First-principles data

r²SCAN+rVV10 on rev-vdW-DF2 geometries predicts that an ordered monolayer of the thiol C4H10S (R-SH → RS* + H*, R = butyl, H* on a surface anion) on bare tetragonal SrTiO3(001), SrO-ended (4.95 molecules per nm², 3 per cell) (remark: not checked against measurements; protons moved, so the layer isn't quite the equation's product) has a SAM formation energy per molecule vs the unfunctionalized surface and gas-phase precursor (negative if exothermic) of -1.53 eV.